Q: What does PBE give for rhombohedral Ti3HfCP3 [R3m, no. 160] (-3% uniaxial strain along [0001])?
A: The lattice constant a is 3.457 Å, the length of lattice vector c is 33.78 Å, the density is 6.083 g/cm3, the mean nearest-neighbor separation is 2.401 Å, the min. P–1NN distance is 2.442 Å and the maximum first-shell bond length around phosphorus is 2.567 Å.

Task: estimate the PBE result for tetragonal Sr2NbZrO6 [P4/mmm, no. 123].
Answer: cell volume per atom 14.0 Å^3/atom

Q: What does r2SCAN give for orthorhombic Li2MnFeF7 [Imm2, no. 44]?
A: The magnetic moment per atom is 0.00 μB/atom.

Task: estimate the PBEsol result for KLaNBr [R3m] (+1.6% biaxial strain in the (11-20) plane, other dimensions held).
Answer: low-frequency dielectric constant 14.0

Task: estimate the PBE result for rhombohedral TiVO3 [R3c, no. 161] (-2.4% biaxial strain in the (11-20) plane).
Answer: cell volume per atom 10.1 Å^3/atom

As measured, BaSe (NaCl type, Fm-3m) at ambient pressure has a smallest direct gap of 3.66 eV (single crystal, 2 K, direct gap at X point).
Q: What does HSE06@PBE give for NaCl-type BaSe (at 1.5 GPa)?
A: The calculated minimum vertical band gap is 2.990 eV.

Q: What does PBE give for orthorhombic Ga3PNSb [Imm2, no. 44]?
A: The density is 5.196 g/cm3, the mean nearest-neighbor separation is 2.272 Å, the lattice constant a is 3.727 Å, the lattice parameter b is 3.901 Å, the length of lattice vector c is 16.53 Å and the average of the 4 shortest interatomic distances from the N site is 2.126 Å.

Task: estimate the PBEsol result for Li2MgGeO4 [C2/m].
Answer: average of the 6 shortest interatomic distances from the Mg site 2.059 Å